Computed values

Crystal; Case; Method; Remark; Thermochemical onset at 0 K [eV]
the gas-phase dissociative ionization e⁻ + EtCOMe → CH3CH2C(O)CH2 + H⁺ + 2 e⁻; parent molecule: 2-butanone; B2GP-PLYP-D3(BJ)//ωB97X-D3(BJ); this method's mean absolute error is over its lab check's limit; 17.60